Q: What does r²SCAN give for tetragonal Be₄CsP₃ [P4/mmm] (ε = +2% along [100], all other strain components zero) (remark: doubtful)?
A: The mean electronic relative permittivity is 7.321 and the long-wavelength refractive index (mean over directions) is 2.706.

Task: estimate the GGA-PBEsol result for orthorhombic Zn₂CdSe₃ [Imm2] (at 4 gigapascals) (remark: doubtful).
Answer: mean electronic relative permittivity 7.511 and long-wavelength refractive index (mean over directions) 2.741

Q: What does SOGGA11 give for YTeBr [Pmmn]?
A: The mean electronic relative permittivity is 5.359 and the long-wavelength refractive index (mean over directions) is 2.315.

Task: estimate the GGA-PBEsol result for rhombohedral LaCaAsSe [R3m] (remark: doubtful).
Answer: mean electronic relative permittivity 10.10 and long-wavelength refractive index (mean over directions) 3.178

Q: What does r²SCAN give for C [Fd-3m]?
A: The mean electronic relative permittivity is 5.779, the long-wavelength refractive index (mean over directions) is 2.404 and the birefringence (extraordinary less ordinary index) is 0.000.
In the lab, it shows an electronic permittivity of 5.66 (diamond, square of optical refractive index) and a refractive index of 2.41 (diamond, at 600 nm). In the lab, C (graphite, P63/mmc) shows a size of the birefringence of 0.5 (single crystal).

Q: What does r²SCAN give for Ag3TeF [R3] (remark: doubtful: two programs disagree under PBEsol)?
A: The mean electronic relative permittivity is 8.415 and the long-wavelength refractive index (mean over directions) is 2.901.

Q: What does GGA-PBEsol give for rhombohedral Mg₂Be₂Se₃Te [R3m] (remark: doubtful)?
A: The mean electronic relative permittivity is 5.933 and the long-wavelength refractive index (mean over directions) is 2.436.

Q: What does r²SCAN give for monoclinic CaSrO₄ [C2/m]?
A: The mean electronic relative permittivity is 3.130 and the long-wavelength refractive index (mean over directions) is 1.769.